Computed values

compound, space group, method, result
Sc4AuGeO, Cmcm, DFT-r2SCAN, average net Bader charge per Sc atom 1.57 e; average net Bader charge per Au atom -2.58 e; average net Bader charge per Ge atom -2.17 e; average net Bader charge per O atom -1.52 e
Ba4YNp3O12, C2/m, r2SCAN+U, magnetic moment 0.00 μB/atom
ScTe2, Immm, r2SCAN+rVV10, average atomic basin volume of scandium from Bader analysis 11.9 Å³; average atomic basin volume of tellurium from Bader analysis 34.6 Å³
BaAgNiF6, C2, r2SCAN+U, magnetic moment 0.00 μB/atom